Formula, Space group, Case, Method, Remark, Result
amorphous InGaZnO4 (cooled at 3 K/ps), -, "O atom (bonded to 1 In, 1 Ga and 2 Zn at 1.92 to 2.13 Å), defect-free, quenched sample 7", r2SCAN with semicore states, such values missed their lab check; a learned potential made the glass, ¹⁷O quadrupole coupling C_Q (eQV_zz/h) -2.17 MHz
CdSe, "F-43m, cubic", "slip by 1/2[1-10] on the (111) plane, glide-set plane", PBEsol on r2SCAN geometries, not checked against measurements, "unstable stacking-fault energy, relaxed only along the normal 1920 mJ/m²"
interstitial N at the coincidence interface of tetragonal MoSi2(110) with N-terminated wurtzite AlN(000-1), -, "area per solute 0.71 nm², supercell with 4:9 surface cells, rotation angle 0.1°, in-plane strains in AlN of -2.8% and -3.1%", PBEsol, "the same calculation in r2SCAN missed its lab check; an idealized interface, with no sites tried inside the AlN; the conductor would break within itself first; the fracture surfaces are metastable; includes a transfer of charge that parted faces wouldn't have", "change in Griffith work of interfacial separation per solute atom (Rice-Wang, negative if embrittling), solute on the AlN fracture surface -0.14 eV"
beta-Ga2O3, C2/m, "Al on Ga's site next to a vacancy of Ga, charge -1, spin 1, on the Ga site with 4 O at a mean 1.84 Å and the Ga site with 4 O at a mean 1.84 Å, about C2h symmetry, nucleus: Ga with 4 O at 1.82 to 1.88 Å, 3.23 Å from the atom with the most spin, mean of 4 alike", PBEsol on HSE06 geometries, -, ⁶⁹Ga quadrupole coupling constant 15.0 MHz; atomic spin population (Voronoi partitioning) -0.001 electrons
CH3CN(ads) on NiSi(111) with Ni/Si termination, -, -, detailed balance with unit sticking on rev-vdW-DF2, this method missed its lab check on binding energies, "desorption rate constant at 200 °C, log10(k/s⁻¹) -1.7; desorption rate constant at 300 °C, log10(k/s⁻¹) 1.7; desorption rate constant at 400 °C, log10(k/s⁻¹) 4.1"
amorphous In-Ga-Zn oxide (In:Ga:Zn = 1:2:1), -, "O atom (bonded to 1 In and 2 Ga; 2.85 Å from the defect) at interstitial H (charge -1; as a hydroxyl; nearest metals Ga at 2.3 Å, In at 2.5 Å, Ga at 2.6 Å, In at 2.8 Å and Ga at 2.9 Å)", HSE06 on r2SCAN geometries, "such values missed their lab check; a learned potential made the glass; it may ionize in a larger cell; metals trap two of the electrons, and in HSE06 such forms are almost never as stable as charge +1; includes a lasting rearrangement of the glass", ¹⁷O quadrupole coupling C_Q (eQV_zz/h) 5.54 MHz
N2H4* decomposition to NH2NH* and H* on the (0001) face of ruthenium carrying 1.9 acetylacetonate groups per square nanometer, -, "1.59 nm² cell, acac: acetylacetonate", harmonic transition-state theory on RPBE//rev-vdW-DF2, "the barrier may be far too high, as the path may not begin at the reactant's lowest pose", "log10(k_f/s⁻¹) at 200 °C -1.5; log10(k_f/s⁻¹) at 300 °C 1.2; log10(k_f/s⁻¹) at 400 °C 3.2; log₁₀(k_−1/s⁻¹), reverse step, per site with θ = 1 for each reacting adsorbate, T = 300 °C 2.6"
amorphous 1:1:2 indium-gallium-zinc oxide, -, "O atom (bonded to 1 In and 2 Ga; 2.40 Å from the defect) at an O vacancy (charge +2; the missing O was bonded to 1 Ga and 2 Zn; nearest metals Zn at 1.9 Å, Zn at 2.1 Å, Ga at 2.6 Å, Ga at 3.1 Å and Zn at 3.2 Å)", r2SCAN, "not checked against measurements; a learned potential made the glass; without the cell's charged background, about 0.2 eV higher per unit of positive charge; with the core hole its sign may differ", "initial-state O 1s binding energy relative to the average for oxygen in the defect-free film 0.13 eV; O 1s binding energy shift in the initial-state approximation, relative to the same atom without the defect 0.38 eV"
Ba3Pt4Al4, "Cmcm, orthorhombic", lattice parameters b < a < c, r2SCAN, -, length of lattice vector a 10.704 Å; b-axis lattice constant 8.185 Å; unit-cell parameter c 12.005 Å
amorphous SiO2 with 4.1×10¹⁴ OH/cm², -, "reaction OH* + Hacac → acac* + H2O (Hacac = acetylacetone (enol)), 1.45 nm² supercell", HSE06-D3(BJ)//r2SCAN+rVV10, not checked against measurements; one patch of a glass that a learned potential made; the slab has a lower form, "ΔE_rxn (separated reactants → adsorbed products) 0.03 eV; reaction energy to the fully separated products, referenced to the separated reactants 0.36 eV; by-product desorption energy 0.33 eV"
ZrB2, "P6/mmm, hexagonal", "one H atom captured by the Zr monovacancy, H adjacent to 1 B", r2SCAN, -, H Bader charge -0.47 e; H Bader volume 4.8 Å³
amorphous 1:1:4 indium-gallium-zinc oxide, -, "O atom (bonded to 3 In and 1 Zn; 3.55 Å from the defect) at interstitial H (charge -1; as a hydroxyl; nearest metals Zn at 2.2 Å, Zn at 2.4 Å, Zn at 2.4 Å, Ga at 2.6 Å and In at 2.9 Å)", HSE06 on r2SCAN geometries, "such values missed their lab check; a learned potential made the glass; it may ionize in a larger cell; metals trap two of the electrons, and in HSE06 such forms are almost never as stable as charge +1", ¹⁷O quadrupole coupling C_Q (eQV_zz/h) 4.41 MHz
gaseous PtO(OH)⁻, -, anion of: hydroxooxoplatinum, ωB97M-V//ωB97X-D3(BJ), -, spin multiplicity of the lowest electronic state 3
the gas-phase dissociative electron attachment e⁻ + Fe(C2H4)(CO)4 → Fe(CO)4⁻ + C2H4, -, -, PBE0-D3(BJ)//ωB97X-D3(BJ), not checked against measurements; the double hybrid and the other functionals disagree, thermodynamic threshold energy at 0 K -1.04 eV
monoclinic ZrO2, "P2_1/c, monoclinic", "(Cl_O + O_i) complex, net charge -1, at the O lattice position having 3 Zr atoms 2.05 to 2.16 Å away", r2SCAN, -, q_Bader(O) for one atom 1.4 Å from the defect center -1.29 e; q_Bader(Zr) for one atom 2.0 Å from the defect center 2.62 e; q_Bader(Zr) for one atom 2.1 Å from the defect center 2.64 e; q_Bader(Zr) for one atom 2.5 Å from the defect center 2.60 e; q_Bader(O) for one atom 2.5 Å from the defect center -1.36 e; q_Bader(O) for one atom 2.6 Å from the defect center -1.31 e
antipolar orthorhombic (Pbca) Hf0.5Zr0.5O2 doped with 9.38 cat.% Ge, -, "fully relaxed, single Zr15Hf14Ge3O64 SQS", LDA, not checked against measurements, total energy difference with respect to the polar Pca2_1 polymorph 27.5 meV per formula unit
neutral Sc atom interacting with a neutral Mn atom in vacuum, -, "lowest state found, impact parameter b = 0, vs. E_cm", scalar-relativistic MP2, "not checked against measurements; less sure, as one determinant describes the pair poorly; far from CCSD(T), as second order isn't enough", minimum internuclear distance at a collision energy of 1 eV 1.358 Å; minimum internuclear distance at a collision energy of 3 eV 1.320 Å
gas-phase reaction SnCl3(OSiMe3) → SnCl3 + OSiMe3, -, -, PBE0-D3(BJ), not checked against measurements, bond dissociation enthalpy at 298 K 360.0 kJ mol⁻¹; entropy of reaction at 298 K and 1 bar 183 J/(mol K)
"monoclinic Hf0.25Zr0.75O2, space group P21/c, with Ge substituted on 6.25% of the cation sublattice", -, "fully relaxed, single Zr23Hf7Ge2O64 SQS", r2SCAN, -, "ε_r^S (static, mean) 19.8; smallest principal static relative permittivity, strain-clamped 16.9; middle eigenvalue of the static dielectric tensor at fixed strain 20.3; largest principal static ε_r at constant strain 22.2"
β-Si3N4, "P6_3/m, hexagonal", "point defect Fe_i, charge +2, spin 2, about Ci symmetry, nucleus: Si with 4 N at 1.72 to 1.78 Å, 3.47 Å from the atom with the most spin, mean of 2 alike, the highest in isotropic coupling's size of 3 such", DD-PBE0 on HSE06 geometries, the isotropic part lacks core polarization, ²⁹Si Fermi contact term 0.39 MHz; ²⁹Si dipolar hyperfine coupling T (A∥ = a_iso + 2T) -0.33 MHz
single Mo adatom at a close-packed Mo(110) step with Ti occupying half of the edge sites in alternation, -, -, RPBE, "the same calculation in r2SCAN+rVV10 missed its lab check on barriers; the adatom is metastable, as it's lower once it enters or rearranges the surface; the added element's arrangement is assumed", "terrace migration energy for hopping, upper terrace 0.672 eV; diffusion barrier for hopping along the lower step edge 0.703 eV; hopping barrier for interlayer transport down the step, measured from the upper-edge site 2.103 eV; Ehrlich–Schwöbel barrier via hopping (saddle-point energy at the step minus that on the terrace) 1.625 eV; activation energy for step descent via the exchange mechanism, starting at the upper edge 0.727 eV; ESB for descent by exchange (descent transition state relative to terrace transition state) 0.249 eV"
excess hydrogen atom in a-Mo2C, -, "single supercell, highest TS on the easiest percolation path, d(Mo) = 1.78, 1.87, 1.89 Å, w/o ZPE", r2SCAN, not checked against measurements; for H in metallic glasses such barriers are mostly above the measured ones; a learned potential made the glass, energy barrier to permeation per permeating atom measured from gas-phase H2 0.56 eV; diffusion activation energy 0.68 eV
gaseous RuF3(NH2)⁺, -, "doublet, cation of: amidotrifluororuthenium", B2GP-PLYP-D3(BJ)//ωB97X-D3(BJ), -, ΔE_el(doublet → quartet) 0.86 eV
pre-reaction complex of the gas-phase reaction SiCl3(CH2CH2CH3) + Si(OCH3)(OSiH3)3 → Si(OSiH3)3(OSiCl2(CH2CH2CH3)) + CH3Cl, -, singlet; second reactant: a molecular model of a methoxy group; surface modeled: silica, ωB97X-D3(BJ), -, r_Si–Cl (bond cleaved in the reaction) 2.04 Å; MBO of the Si–Cl bond that breaks in the reaction 1.19; r_C–O (bond cleaved in the reaction) 1.42 Å; MBO of the C–O bond that breaks in the reaction 0.86; r(Si–O) for the bond made in the reaction 3.54 Å; Mayer bond order (MBO) of the Si–O bond created during the reaction 0.00
interface-adjacent O vacancy in the Al2O3/4H-SiC(0001) heterostructure, -, "4.3 Å into amorphous Al2O3 from interface 2 (C face, (000-1), of 4H-SiC), site bonded to 3 Al", TASK, one site in one model; shallow levels aren't counted; a lower structure may be missing, equilibrium charge state for E_F = E_VBM of 4H-SiC 2 e; stable charge q for a Fermi energy at the 4H-SiC conduction-band edge 0.00 e
clean (100) surface of TiN, -, "reaction MoCl5 → MoCl4* + Cl* at a full inhibitor layer of pyridine (bound by pyridine → C5H4N* + ½ H2; 4.5 per nm²), A = 1.78 nm², P = 10 Pa", transition-state theory on optB88-vdW//r2SCAN+rVV10, "not checked against measurements; each molecule is taken to wait as the bound ion; from a constrained structure, not a true saddle; its electronic state is in doubt; the adsorbed precursor is ionized, so this holds only at about one per cell; the product can fall back, so it assumes a further step that takes 1 s; the top may be a constrained point on the way into the layer; with estimated vibrations", "log₁₀ of the net reaction rate per surface site (s⁻¹) at 250 °C, side reactions ignored -1.4; log₁₀ of the net reaction rate per surface site (s⁻¹) at 400 °C, side reactions ignored -1.5; log₁₀ of the net reaction rate per surface site (s⁻¹) at 550 °C, side reactions ignored -1.9"
transition state in the aqueous cleavage of the In-O bond of InF2(H2O)-OIn(OH)2(H2O) (a cluster model of In2O3) by OH⁻, -, "3 further explicit waters, etchant at 1 mol/L, hydrolysis; at this point: In-O breaks", B3LYP-D4/C-PCM, -, In–O_LG distance (LG: leaving group) 2.993 Å; magnitude of the imaginary wavenumber 111 cm-1
unsupported (10-10) nanosheet of 3 cation layers taken from the wurtzite polymorph of AlN (P6_3mc), -, unpassivated, PBEsol on r2SCAN+rVV10 geometries, not checked against measurements; it may have no barrier to the lower form; only metastable, surface energy γ (mean of both faces) 2.3 J m⁻²; energy relative to bulk wurtzite (P63mc) 748.1 meV per cation; absolute difference in E_vac between the top and bottom surfaces 0.01 eV
the gas-phase dissociative ionization e⁻ + SiMeCl2 → SiMeCl⁺ + Cl + 2 e⁻, -, -, CCSD(T)//ωB97X-D3(BJ), not checked against measurements, thermodynamic threshold energy at 0 K 11.92 eV
wurtzite AlN with Lu on 4.17% of the cation sites, -, "stress-free, one quasi-random Al46Lu2N48 cell", r2SCAN+rVV10, -, Al effective coordination number 4.0; average length of bonds to Al 1.893 Å; Lu effective coordination number 4.0; average length of bonds to Lu 2.127 Å; N effective coordination number 3.9; average length of bonds to N 1.897 Å
Al3Sc, "Pm-3m, cubic", "point defect Cu_Sc, chemical potentials bounded by the elemental phases or spontaneous vacancy formation, competing compounds not considered", PBEsol on r2SCAN geometries, not checked against measurements, "Cu impurity formation energy in the Al-rich limit, referenced to bulk Cu 0.74 eV; Cu impurity formation energy in the Sc-rich limit, referenced to bulk Cu 2.63 eV"
Ir, Fm-3m, "Mn on Ir's site at the 1/2⟨110⟩ edge dislocation, Burgers vector 1/2⟨110⟩, line along ⟨112⟩, glide plane (111), one defect per 9.4 Å of line", RPBE on PBEsol geometries, the same calculation in r2SCAN missed its lab check in other metals, dislocation binding energy E_b (E_b > 0 means attraction) 0.30 eV